Within DD-PBE0 on HSE06 geometries, the S–Zn complex (SSi–ZnSi) in silicon (charge +1, spin 1/2, about Cs symmetry, nucleus: S with 3 Si at 2.34 to 2.35 Å and 1 Zn at 2.59 Å, part of the defect, 4.03 Å from the atom with the most spin) (remark: probably depends on the cell's size; the isotropic part lacks core polarization) is found to have an isotropic ³³S hyperfine coupling a of -1.11 MHz and an axial ³³S hyperfine coupling b (A∥ = a + 2b) of 0.59 MHz.
The S–Si complex (SO–SiHf) in monoclinic hafnium oxide (charge -1, spin 1/2, on the O site with 4 Hf at a mean 2.20 Å, about C1 symmetry, nucleus: S with 1 Si at 2.26 Å and 3 Hf at 2.46 to 2.50 Å, part of the defect, 2.26 Å from the atom with the most spin) was studied in HSE06 (remark: this charge is never the stable one; the isotropic part lacks core polarization), where its isotropic ³³S hyperfine coupling a equals 125 MHz and its axial ³³S hyperfine coupling b (A∥ = a + 2b) equals 4.54 MHz.
Within HSE06, the S–vacancy complex (SO–VZn) in zinc oxide (charge -1, spin 1/2, about Cs symmetry, nucleus: S with 3 Zn at 2.30 to 2.31 Å, part of the defect and with the most spin) (remark: this charge is never the stable one; the isotropic part lacks core polarization) is found to have an isotropic ³³S hyperfine coupling a of 91.0 MHz and an axial ³³S hyperfine coupling b (A∥ = a + 2b) of 55.8 MHz.
Within HSE06, C-site S paired with Si-site vanadium in 4H-silicon carbide (4H polytype, charge +1, spin 1, on the quasi-cubic site of C and the quasi-cubic site of Si, about C3v symmetry, nucleus: S with 3 Si at 2.18 Å and 1 V at 2.31 Å, part of the defect, 2.31 Å from the atom with the most spin) (remark: the isotropic part lacks core polarization) is found to have an isotropic ³³S hyperfine coupling a of -10.6 MHz and an axial ³³S hyperfine coupling b (A∥ = a + 2b) of -0.32 MHz.